Formula  Case  Functional  Remark  Lower limit of log_10[R$_{uptake}$(Mo(110))/R$_{uptake}$(SiO$_{2}$)] at 150 °C  Lower limit of log_10[R$_{uptake}$(Mo(110))/R$_{uptake}$(SiO$_{2}$)] at 250 °C  Lower limit of log_10[R$_{uptake}$(Mo(110))/R$_{uptake}$(SiO$_{2}$)] at 350 °C  Upper limit of the log10 uptake-rate ratio Mo(110)/SiO$_{2}$ at 150 °C  Upper limit of the log10 uptake-rate ratio Mo(110)/SiO$_{2}$ at 250 °C  Upper limit of the log10 uptake-rate ratio Mo(110)/SiO$_{2}$ at 350 °C
bare Mo(110) surface relative to amorphous SiO$_{2}$ with 4.1 OH nm⁻²  initial uptake of bis(ethylbenzene)molybdenum after the inhibitor butanal (100 Pa; a layer with a one-molecule gap in each cell wherever it stays), p$_{precursor}$ = 10 Pa  transition-state theory on optB88-vdW//r²SCAN+rVV10 (no better than guessing on published processes)  r2SCAN+rVV10 missed its lab check on sticking probabilities; first steps on ideal surfaces, not a film's selectivity; one patch of a glass that a learned potential made; the limits are for a further step that takes 1 s or no time; the slab has a lower form; this approach missed its lab check on selectivity; uptake on Mo(110) may be too high; uptake on SiO2 is rough  -16.4  -12.4  -10.5  -13.2  -8.1  -4.6